DFT results

Ge2Nb2SiTi3Zr [Amm2]; PBEsol; atomic volume 16.4 Å³/atom